First-principles data

compound; system; theory; remark; result
clean, distorted cubic TaN(100) surface; Mg atom (bonded to 7 C, and to N of the surface) of intact adsorbed MgCp2, adsorption density 0.65 nm⁻²; r²SCAN+rVV10; "the thin slab distorts; the surface is metastable, as it has a lower form; partly dissociated, with a bond stretched by over 18%"; "smallest bond length d(Mg–C) 2.20 angstrom; longest Mg–C bond 2.39 angstrom; adsorbate–surface Mg–N bond length 2.08 angstrom; Δz above the uppermost heavy atom of the adsorbate-free surface 1.6 angstrom"
Si0.5Ge0.5(100)-(2×1), with one Cl on each dimer atom; "Mg atom (in C5H5Mg; bonded to 5 C, and to 2 Cl of the surface) of reacted MgCp2 (turned into C10H10ClMg (with Cl from the slab, on Cl and Si)), coverage 0.82 per nm²"; r²SCAN+rVV10; "one random arrangement of the alloy; other products may be lower"; "smallest bond length d(Mg–C) 2.34 angstrom; longest Mg–C bond 2.35 angstrom; minimum Mg–Cl bond distance to the substrate 2.29 angstrom; d_max(Mg–Cl_surf) 2.58 angstrom; Δz above the uppermost heavy atom of the adsorbate-free surface 1.8 angstrom"